compound  case  functional  remark  result
CH$_3$CH$_2$OH* → CH$_2$CH$_2$OH* + H* on Ru(0001) at a DMBD precoverage of 1.3 nm⁻²  1.59 nm² cell, dmbd: 2,3-dimethylbutadiene  harmonic transition-state theory on rev-vdW-DF2  this method missed its lab check on clean surfaces' barriers; any barrier to entering the layer is left out  log10 of the reactive sticking probability at 300 °C, assuming no blocking by the layer -3.0
the reaction Rh(CH2CHCH2)3* → Rh(CH2CHCH2)2(CH2CHCH)* + H* on Rh(100)  -  harmonic transition-state theory on r2SCAN+rVV10//rev-vdW-DF2  the same calculation in rev-vdW-DF2 missed its lab check on barriers; it probably has a faster way to split  log10 of the probability of reaction per surface impingement from the gas at 300 °C 0.0